Computed values

The Zn<sub>Si</sub>-Na<sub>i</sub> complex in Si (elemental silicon) (charge 0, spin 1/2, about Cs symmetry, nucleus: Si with 4 Si at 2.33 to 2.35 Å, 3.86 Å from the atom with the most spin) was studied in PBEsol on HSE06 geometries (remark: probably depends on the cell's size; the isotropic part lacks core polarization), where its ²⁹Si isotropic hf coupling (A<sub>xx</sub> + A<sub>yy</sub> + A<sub>zz</sub>)/3 equals -4.94 MHz and its anisotropic HF interaction constant b for ²⁹Si (defined by A∥ = a + 2b) equals -3.28 MHz.